DFT results

DFT-LDA predicts that a (010) slab of monoclinic ZnTiMoO6 in Cm (d_slab = 7.3 Å) has a computed band-gap energy of 2.54 eV.
vdW-DF-cx predicts that a (010) slab of orthorhombic Pd5PtGe3 in Amm2 (d_slab = 17.3 Å) has a density of states within about 0.2 eV of the Fermi energy of 0.262 states/eV per atom.
DFT (PBEsol) gives V substituting for Ta in ZrTaNb2N4 in P3m1 (1 in 4) a density of states within about 0.4 eV of the Fermi energy of 0.274 states/eV per atom.
DFT (PBEsol) gives a neutral Mg vacancy in Mg2SiO4 in Fd-3m (56-atom cell, from the pure elements) an energy of formation of 8.28 eV.
TPSS predicts that cobalt on the iron site (Co_Fe) in ε-FeSi (25% Co substitution) has a computed energy gap between occupied and unoccupied states of 0.000 eV.
DFT (PBE) gives a (110) slab of tetragonal WMoN in I41md (d_slab = 6.0 Å) a surface energy of 2.73 J/m2.
DFT-LDA gives a neutral nitrogen self-interstitial (N_i) in monoclinic Ta5NbN6 in Cm (24-site supercell, all Δμ = 0 relative to the elemental phases) (remark: doubtful: it includes the strain energy of another functional's geometry) an energy of formation of -0.63 eV.
DFT (PBE) predicts that Sr4Hf2ZrSnO12 in P2/m (remark: doubtful: it includes the strain energy of another functional's geometry) has a ΔEf of -3.04 eV per atom.